DFT results

When MgCaScIn (F-43m, #216) is calculated with PET-OMAD-S (machine-learned potential) (remark: without LO-TO splitting), the maximum zone-center phonon frequency (no LO-TO splitting) is 225 cm-1.

When Pb4CdTe5 (I4/m, #87) is calculated with PET-OMat-S (machine-learned potential), the cell volume per atom is 34.1 Å³ per atom.

We ran PBEsol+DMFT on KSrRhH6 (F-43m, #216) (+3% biaxial (110) strain at constant perpendicular cell length) and found that its highest long-lived on-site d-electron moment in the paramagnetic (PM) phase is 0.000 Bohr magnetons and its largest instantaneous d-shell moment m_inst is 1.055 Bohr magnetons.

We ran optB88-vdW on ordered Mg0.2Cd0.8Te (I-4m2, #119) (remark: doubtful: it includes the strain energy of another functional's geometry) and found that its formation energy is -0.51 eV/atom.

When MgTiN2 (R-3m, #166) is calculated with r2SCAN meta-GGA (remark: without LO-TO splitting), the maximum zone-center phonon frequency (no LO-TO splitting) is 697 cm-1.

When ordered La3GeSe0.5S1.5 (C2, #5) is calculated with PET-OMAD-S (machine-learned potential), the formation energy is -1.66 eV/atom.

When TlIn3Br4 (Cmmm, #65) is calculated with DD-RSH-CAM, the theoretical E_g^dir is 2.093 eV.

When YAg2Zn2 (I4/mmm, #139) is calculated with DFT (PBEsol), the cell volume per atom is 18.6 Å³ per atom.

We ran HSE06 hybrid DFT on ZrNiSi4 (R-3m, #166) (remark: doubtful: it includes the strain energy of another functional's geometry) and found that its formation energy is -0.42 eV/atom.

We ran DFT (PBEsol) on ordered MgSe0.25Te0.75 (R3m, #160) and found that its lowest Γ-point phonon frequency excluding acoustic modes (imaginary reported as negative) is 29.06 cm-1.

When ordered Nb4Mo0.5W0.5 (P-1, #2) is calculated with HSE12s, the cell volume per atom is 17.3 Å³ per atom.

When RbBeCl3 (Cmc2_1, #36) (uniaxially strained by +0.8% along [001]) is calculated with DFT (PBEsol), the total (electronic + ionic) dielectric constant is 5.8.

We ran r2SCAN+rVV10 on ZrW2S5Se (Cm, #8) ((001) biaxial strain, ε = +0.75%) and found that its longest W bond length in the first coordination shell is 2.819 Å and its strain perpendicular to the (001) plane is -0.414 %.

We ran DFT (PBEsol) on Pt (Fm-3m) and found that its electron-phonon resistivity at 300 K is 7.7 uOhm cm. In the lab, it shows a resistivity of 9.81 μΩ cm (bulk).

We ran DFT (PBEsol) on Mg4Pd2SnGe (P-6m2) and found that its formation energy is -0.45 eV/atom.

When MgPb3Sn2Te6 (C2/m) is calculated with DFT-LDA, the m_h* (harmonic average over directions) is 0.111 m_e.